Simulation summary

β-Si3N4(0001) with 6.0 NH2 and 6.0 NH per nm², band of the bend of NH bonded to two Si (the highest in wavenumber of 3 such; one mode per cell) at the reacting site after the step N-H* + HfI4 → N-HfI3* + HI, 1.5 nm² cell by PBEsol (remark: not checked against measurements; the product may have lower forms) -> IR intensity per cell with the field normal to the surface 0.3 km/mol
α-cristobalite SiO2(101) with 4.9 single silanols per nm², band of the O-H stretch of hydrogen-bonded OH bonded to Si (mixed with the O-H stretch of hydrogen-bonded OH bonded to Ge; the lower in wavenumber of 2 such; one mode per cell) at the reacting site before the step Ge-O-H* + Hf(NMe2)4 → Ge-O-Hf(NMe2)3* + HNMe2 (earlier: GeCl4 binds at O-H and loses Cl as HCl, then H2O replaces the grafted group's Cl with OH, releasing HCl (three times)), 1.6 nm² cell by PBEsol (remark: not checked against measurements; rough, from few k-points) -> sum of the two in-plane components of the infrared intensity per cell 1600 km/mol
amorphous InGaZnO4 surface model (OH coverage = 6.9 nm⁻²), band of the bend of OH bonded to Ga and In (the 3rd highest in wavenumber of 4 such; one mode per cell) at the reacting site before the step O-SiH2(NEt2)* + H2O → O-SiH2(OH)* + HNEt2 (earlier: SiH2(NEt2)2 binds at O-H and loses NEt2 as HNEt2), 1.2 nm² per periodic cell by rev-vdW-DF2 (remark: not checked against measurements; one small patch, and a learned potential made the glass) -> IR intensity per cell with the field normal to the surface 6.0 km/mol
aminated monoclinic HfO2(001), with 3.8 bridging NH2 and 3.8 bridging OH per nm², band of the rock of NH2 bonded to two Hf (one mode per cell) at the reacting site after the step N-H* + MoO2Cl2 → N-MoO2Cl* + HCl, 1.1 nm² cell by r2SCAN+rVV10 (remark: not checked against measurements; the product may have lower forms) -> IR intensity per cell with the field normal to the surface 3.0 km/mol